DFT results

In₂PtYb (space group Cmcm) by DFT (PBE) → density 10.81 g/cm³, energy above competing phases -15 meV/atom, cohesive energy 3.66 eV/atom, states at Fermi level 0.80 per eV per atom
Cr₂Cs₂Cl₅F (space group Cc), transition: Néel by r2SCAN+U+rVV10 fit to orders → Curie-Weiss temperature by the fit to orders 59 K, magnon bandwidth by the fit to orders 36 meV, magnon speed by the fit to orders 5.8 km/s